We ran r²SCAN+D3(BJ) on rhombohedral cadmium cyanamide [R-3m, rhombohedral] and found that its wavenumber of the lowest-lying optical phonon at the Brillouin zone centre (negative if imaginary) is 201.2 cm⁻¹, its mean electronic dielectric constant ε_∞ is 4.152, its zero-frequency electronic refractive index (directional average) is 2.038 and its birefringence n_∥ − n_⊥ relative to the optic axis is 0.652.